First-principles data

We ran ωB97X-D3(BJ) on gas-phase SiH₂Cl₂ activation by RhCl(CO) through oxidative addition to yield RhH(SiHCl₂)Cl(CO) and found that its molar reaction entropy ΔrS at T = 298 K and p = 1 bar is -160.0 J/(mol K) and its zero-point energy difference (products minus reactants) is 5.1 kJ/mol.

We ran harmonic transition-state theory on RPBE//rev-vdW-DF2 on the reaction Ru(chd)* → Ru(cyclo[CH2CHCHCHCHCH])* + H* on Ru(10-11) (chd: 1,3-cyclohexadiene) (remark: the barrier may be too low, as DFT didn't follow the whole path) and found that its 200 °C forward rate constant, log10(k/s⁻¹) is 11.5, its 300 °C forward rate constant, log10(k/s⁻¹) is 11.9, its 400 °C forward rate constant, log10(k/s⁻¹) is 12.2 and its log10 of the backward rate constant in site⁻¹ s⁻¹ at 300 °C and unit coverages is 7.8.

We ran LAK on r2SCAN geometries on a Ga atom (bonded to 4 O; 4.00 Å from the defect) at an O vacancy (charge 0; the missing O was bonded to 2 In, 1 Ga and 1 Zn; nearest metals Ga at 1.5 Å, Zn at 1.8 Å, In at 2.0 Å, In at 2.5 Å and Zn at 3.3 Å) in a-InGaZnO₄ (cooling rate 3 K/ps) (remark: such values missed their lab check; a learned potential made the glass) and found that its ⁷¹Ga QCC (C_Q) is 12.6 MHz.

We ran rev-vdW-DF2 on the CoAl(110) slab with one Ag atom substituted at the Co site 0.2 Å below its Al/Co-terminated surface and found that its h_Ag above the clean-surface top atomic plane is 0.32 angstrom, its Ag off-centering distance is 0.52 angstrom, its nearest Ag–Al separation is 2.58 angstrom, its nearest Ag–Co separation is 2.90 angstrom, its Bader charge of the silver atom is -1.06 e and its maximal displacement magnitude among host atoms is 0.13 angstrom.